DFT results

gas-phase reaction AlI3 → AlI2 + I | a collision-limit estimate on ωB97M-V//PBE0-D3(BJ) with Lindemann falloff (remark: not checked against measurements) | log10 of an upper bound on the rate constant in s⁻¹ (300 °C, in 100 Pa of N2): -15.3